## O6Pb2TiZr in R3m, rhombohedral, Ge_Ti
r²SCAN results
remark: this charge state isn't settled
Bader charge of the Ge atom in charge state +2: 2.56 e